Computed values

| Crystal | Theory | Remark | Nearest S neighbor distance at the minimum-energy binding site [Å] | Vertical adatom height in the most favourable adsorption site, referenced to the clean surface's outermost atom [Å] | Bader charge at the lowest-energy site [e] | Absolute Hirshfeld spin moment of the adatom at its most stable site [μ_B] |
|---|---|---|---|---|---|---|
| a single Zr adatom on monolayer 1T-HfS2 | r2SCAN+rVV10 | may depend on the cell and k-mesh | 2.43 | 1.07 | 1.46 | 1.02 |
| isolated Ag atom on a WS2 monolayer under 3% in-plane biaxial tensile strain | r2SCAN+rVV10 | - | 2.77 | 2.05 | 0.22 | 0.50 |
| isolated Al atom on a MoS2 monolayer under 3% in-plane biaxial tensile strain | r2SCAN+rVV10 | may depend on the cell and k-mesh | 2.57 | 1.72 | 1.02 | 0.01 |
| single P atom adsorbed on monolayer 1T-ZrS2 | r2SCAN+rVV10 | - | 2.08 | 1.49 | 0.22 | 0.68 |